DFT results

Ba2Sr2Fe4O11 (space group Cmmm), at 600 K by r2SCAN+U (remark: metallic, and in good metals electrons carry most of the heat; the lattice part leaves out scattering by electrons, so may be too high) => lattice thermal conductivity (kL) 2.2 W m⁻¹ K⁻¹, isotopically pure lattice thermal conductivity 2.2 W m⁻¹ K⁻¹, lattice contribution to the thermal conductivity with 100 nm grains 1.9 W m⁻¹ K⁻¹, lattice contribution to the thermal diffusivity 0.70 mm²/s, volumetric heat capacity at constant volume 3.10 MJ/(m³ K), heat-capacity-weighted phonon–phonon linewidth in per cent of frequency 7.3
CaPdVO5 (space group P-1), at 600 K by DFT (r2SCAN) => lattice thermal conductivity (kL) 1.9 W m⁻¹ K⁻¹, isotopically pure lattice thermal conductivity 1.9 W m⁻¹ K⁻¹, lattice contribution to the thermal conductivity with 100 nm grains 1.8 W m⁻¹ K⁻¹, lattice contribution to the thermal diffusivity 0.64 mm²/s, volumetric heat capacity at constant volume 3.00 MJ/(m³ K), heat-capacity-weighted phonon–phonon linewidth in per cent of frequency 6.2
orthorhombic perovskite CaZrS3, at 300 K by DFT (r2SCAN) => κ_lat (a axis) 2.2 W m⁻¹ K⁻¹, κph ∥ b 2.2 W m⁻¹ K⁻¹, lattice part of the thermal conductivity along c 2.0 W m⁻¹ K⁻¹
Al2SnTe (space group I-42d), at 600 K by r2SCAN+rVV10 => κ_lat (a axis) 8.4 W m⁻¹ K⁻¹, κph ∥ b 8.4 W m⁻¹ K⁻¹, lattice part of the thermal conductivity along c 7.3 W m⁻¹ K⁻¹
Ga2Se3 (space group I41md), at 300 K by r2SCAN+rVV10 => κ_lat (a axis) 2.9 W m⁻¹ K⁻¹, κph ∥ b 2.9 W m⁻¹ K⁻¹, lattice part of the thermal conductivity along c 2.3 W m⁻¹ K⁻¹; vs experiment: Ga2Se3 (sphalerite, F-43m): thermal conductivity = 0.51 W/(m K) (300 K, lattice part)
Mg3Ni3MnO8 (space group R-3m), at 300 K by r2SCAN+U => κ_lat (a axis) 12 W m⁻¹ K⁻¹, κph ∥ b 12 W m⁻¹ K⁻¹, lattice part of the thermal conductivity along c 16 W m⁻¹ K⁻¹
Y2VO4(PO4) (space group I-4m2), at 300 K by DFT (r2SCAN) => κ_lat (a axis) 8.0 W m⁻¹ K⁻¹, κph ∥ b 8.0 W m⁻¹ K⁻¹, lattice part of the thermal conductivity along c 11 W m⁻¹ K⁻¹
monoclinic Li2MnO3, at 300 K by r2SCAN+U => lattice thermal conductivity (kL) 9.9 W m⁻¹ K⁻¹, isotopically pure lattice thermal conductivity 10 W m⁻¹ K⁻¹, lattice contribution to the thermal conductivity with 100 nm grains 7.2 W m⁻¹ K⁻¹, lattice contribution to the thermal diffusivity 2.7 mm²/s, volumetric heat capacity at constant volume 3.61 MJ/(m³ K), heat-capacity-weighted phonon–phonon linewidth in per cent of frequency 2.4
ScBr3 (space group R-3), at 600 K by r2SCAN+rVV10 => κ_lat (a axis) 1.2 W m⁻¹ K⁻¹, κph ∥ b 1.2 W m⁻¹ K⁻¹, lattice part of the thermal conductivity along c 0.36 W m⁻¹ K⁻¹
AgMg2InS4 (space group Cm), at 300 K by DFT (r2SCAN) => κ_lat (a axis) 1.4 W m⁻¹ K⁻¹, κph ∥ b 2.7 W m⁻¹ K⁻¹, lattice part of the thermal conductivity along c 1.8 W m⁻¹ K⁻¹
Ba3LaScS6 (space group R-3c), at 300 K by r2SCAN+rVV10 => κ_lat (a axis) 1.8 W m⁻¹ K⁻¹, κph ∥ b 1.8 W m⁻¹ K⁻¹, lattice part of the thermal conductivity along c 2.6 W m⁻¹ K⁻¹
W3MoSe4S4 (space group P3m1), at 300 K by r2SCAN+rVV10 => lattice thermal conductivity (kL) 64 W m⁻¹ K⁻¹, isotopically pure lattice thermal conductivity 77 W m⁻¹ K⁻¹, lattice contribution to the thermal conductivity with 100 nm grains 21 W m⁻¹ K⁻¹, lattice contribution to the thermal diffusivity 34 mm²/s, volumetric heat capacity at constant volume 1.89 MJ/(m³ K), heat-capacity-weighted phonon–phonon linewidth in per cent of frequency 0.20